r²SCAN's bands fitted to HSE06's (with spin-orbit coupling) gives CuZn2AlS4 (I-42m) a HSE06+SOC band gap of the bands used of 3.08 eV.
r²SCAN's bands fitted to HSE06's (with spin-orbit coupling) predicts that Cd₄BeSe₅ (I-4) has a HSE06+SOC band gap of the bands used of 1.79 eV.
r²SCAN's bands fitted to HSE06's (with spin-orbit coupling) gives CuVO₃ (P-1) (temperature: 600, bands: hse06, carriers: electrons, doping: 19) a HSE06+SOC band gap of the bands used of 1.88 eV.
r²SCAN's bands fitted to HSE06's (with spin-orbit coupling) gives BeIn2O4 (Pnma) a HSE06+SOC band gap of the bands used of 3.38 eV.
r²SCAN's bands fitted to HSE06's (with spin-orbit coupling) gives La(CN2)F (Cmcm) a HSE06+SOC band gap of the bands used of 3.96 eV.
r²SCAN's bands fitted to HSE06's (with spin-orbit coupling) gives Sb4Te3S3 (R3m) a HSE06+SOC band gap of the bands used of 0.23 eV.
r²SCAN's bands fitted to HSE06's (with spin-orbit coupling) gives 3R-molybdenum(IV) telluride (temperature: 900, bands: hse06, carriers: holes, doping: 19) a HSE06+SOC band gap of the bands used of 1.18 eV.
r²SCAN's bands fitted to HSE06's (with spin-orbit coupling) gives Zn2Sn2Sb3P (C2) a HSE06+SOC band gap of the bands used of 0.55 eV.
r²SCAN's bands fitted to HSE06's (with spin-orbit coupling) predicts that kesterite-type CZGS has a HSE06+SOC band gap of the bands used of 1.95 eV.
r²SCAN's bands fitted to HSE06's (with spin-orbit coupling) gives pyrite-type MgSe₂ (temperature: 900, bands: hse06, carriers: holes, doping: 19) a HSE06+SOC band gap of the bands used of 2.64 eV.
r²SCAN's bands fitted to HSE06's (with spin-orbit coupling) gives BaZnCl₄ (Pnna) a HSE06+SOC band gap of the bands used of 6.24 eV.
r²SCAN's bands fitted to HSE06's (with spin-orbit coupling) predicts that Ag₂PdO₂ (Immm) has a HSE06+SOC band gap of the bands used of 1.10 eV.